Simulation summary

Within r2SCAN+rVV10, the 6-cation-layer rutile (P42/mnm) TiO2(110) slab in vacuum (bare 2×1 supercell of 38 Å² with 1 Y substituting for Ti and 1 interstitial H, dopants in the surface cation layer) (remark: not checked against measurements) is found to have an average effective coordination number of Y of 5.0, an avg. bond length (Y) of 2.144 Å, an average Bader charge of Y of 2.22 e, a smallest Y-to-H distance r_min of 4.26 Å and an average change in the vectors between bonded atoms far from any dopant of 0.01 Å.